When Mo6Ti7 [R-3m, rhombohedral] ((0001)-plane biaxial strain: +1.5%) is calculated with OFR2, the DOS within ~0.4 eV of EF is 1.149 states/eV per atom.
We ran GAM on CuNi2NbTi [Ama2, orthorhombic] and found that its DOS within ~0.4 eV of EF is 1.006 states/eV per atom.
We ran DFT (LDA) on Pt3SnTe8 [C2/m, monoclinic] and found that its DOS within ~0.4 eV of EF is 0.382 states/eV per atom.
We ran rVV10 on SnVW2S8 [Imm2, orthorhombic] and found that its DOS within ~0.4 eV of EF is 0.269 states/eV per atom, its spin polarisation of the electronic states near the Fermi level is 25.14 % and its largest on-site spin moment is 1.030 μ_B.
When Pt2CoPdNi4Si4 [Pmm2] is calculated with DFT (LDA), the DOS within ~0.4 eV of EF is 0.358 states/eV per atom.
When MnAgI4 [C2, monoclinic] is calculated with DFT (LDA) (remark: not the ground state), the DOS within ~0.4 eV of EF is 0.636 states/eV per atom and the largest on-site spin moment is 3.925 μ_B.
We ran hybrid DFT (HSE06) on Fe17La2 [R-3m, rhombohedral] (+2% biaxial (0001) strain at constant perpendicular cell length) and found that its DOS within ~0.4 eV of EF is 0.431 states/eV per atom, its spin polarisation of the electronic states near the Fermi level is -40.48 % and its largest on-site spin moment is 3.077 μ_B.
When Sr3TiAl2O9 [P-3m1] is calculated with DFT (r2SCAN), the DOS within ~0.4 eV of EF is 0.537 states/eV per atom.